Calculated properties

formula & space group & system & method & remark & specific surface energy [J m-2] \\
\hline
AgCu4(001) surface & C2/m & film thickness 4.1 Å & DFT (PBEsol) & - & 1.9 \\
orthorhombic perovskite GeO3Zn(100) surface & - & film thickness 7.6 Å & rigid-ion Morse (force field) & - & 1.7 \\
YCoSi & P4/nmm & (100) surface, 9.8 Å film & DFT-LDA & doubtful: it includes the strain energy of another functional's geometry & 1.8 \\
NiSiTa(10-10) surface & P-62m & film thickness 10.6 Å & DFT (r2SCAN) & - & 2.9 \\
FePTe(001) surface & P21/c & film thickness 8.2 Å & DFT-LDA & doubtful: it includes the strain energy of another functional's geometry & 1.3 \\
As2LaZn2(10-11) surface & P-3m1 & film thickness 9.7 Å & WC & doubtful: it includes the strain energy of another functional's geometry & 0.5 \\
Li2NiO3(010) surface & C2/m & film thickness 8.4 Å & DFT (PBEsol) & - & 2.4 \\
BCo2Fe(010) surface & Pnma & film thickness 13.0 Å & hybrid DFT (HSE06) & doubtful: it includes the strain energy of another functional's geometry & 2.3 \\
FPRuSr(100) surface & P4/nmm & film thickness 10.0 Å & PET-MAD-S 1.6 (machine-learned potential) & - & 1.3 \\
Pd5Se & C2/m & (100) surface, 7.7 Å film & DFT-LDA & doubtful: it includes the strain energy of another functional's geometry & 1.0 \\
CaInAs & P4/nmm & (100) surface, 12.5 Å film & DFT (r2SCAN) & - & 0.8 \\
In4IrSc5(110) surface & P4/mmm & film thickness 4.5 Å & DFT (r2SCAN) & - & 1.1 \\
Al4Ca2CuPd(010) surface & Amm2 & film thickness 4.2 Å & DFT (r2SCAN) & - & 1.2 \\
Ag2CuSe4Sn(100) surface & I-42m & film thickness 8.5 Å & DFT (r2SCAN) & - & 0.6 \\
Al3CoNi3Pt(110) surface & P4mm & film thickness 8.0 Å & PET-OMat-S (machine-learned potential) & - & 1.8 \\
Cd4S3Se2Zn(010) surface & Cm & film thickness 4.1 Å & BEEF-vdW & doubtful: it includes the strain energy of another functional's geometry & 0.3 \\
Ge3Ni2O8(110) surface & C2/m & film thickness 4.9 Å & r2SCAN+rVV10 & - & 1.6 \\
Bi2Hf2PdRu(010) surface & I-42d & film thickness 4.5 Å & PET-OMat-S (machine-learned potential) & - & 1.1 \\
Fe11Si(010) surface & Cmmm & film thickness 11.8 Å & DFT (r2SCAN) & - & 2.7 \\
Mo2N4TiV(11-20) surface & P-6m2 & film thickness 4.2 Å & HSE12 & doubtful: it includes the strain energy of another functional's geometry & 2.9 \\
AlMn(110) surface & Pm-3m & film thickness 6.2 Å & DFT (PBEsol) & - & 2.0 \\
CMg2Ni4(001) surface & I41/amd & film thickness 5.6 Å & MACE-MPA-0 (machine-learned potential) & - & 1.5 \\
Ag2Au2Mg3(10-11) surface & R-3m & film thickness 11.7 Å & DFT (PBEsol) & - & 1.2 \\
La8Zn(110) surface & I4/mmm & film thickness 15.1 Å & HSEsol & doubtful: it includes the strain energy of another functional's geometry & 0.7 \\